crystal & space group & system & theory & remark & base-10 logarithm of the number of vacancies per host atom needed to bind half of the iodine atoms at 100 °C & base-10 logarithm of the number of vacancies per host atom needed to bind half of the iodine atoms at 400 °C & base-10 logarithm of the number of vacancies per host atom needed to bind half of the iodine atoms at 800 °C \\
\hline
Ti2N & P42/mnm & I trapped at a vacancy of Ti & PBEsol on rescaled r2SCAN geometries & not checked against measurements; the lowest interstitial has a host atom off its site, which may take a high barrier to reach; in the undisturbed crystal it would dissolve less, bind to vacancies more strongly and perhaps move faster; the small cell strains the interstitial, raising its energy & -75.8 & -42.2 & -26.7 \\
cubic RhAl & Pm-3m, #221 & V_Rh–I complex & r2SCAN & not checked against measurements; the small cell strains the interstitial, raising its energy & -86.1 & -47.7 & -29.8 \\